Formula, Symmetry, Case, Theory, Remark, Largest local spin magnetic moment μ_spin [μB]
CdCl2-type CoCl₂, -, "two-dimensional structure, number of layers: 2", HSE, -, 2.689
InTiF₄, #215, "neutral Ti vacancy defect (VTi), supercell of 24 atoms", GGA-PBEsol, doubtful, 0.000
ordered Sn₀.₁₂₅Si₀.₈₇₅, #146, "neutral Sn vacancy defect (VSn), supercell of 32 atoms", LDA, -, 0.000
CoBi2SnO6, R3, -, GGA-PBE, -, 2.678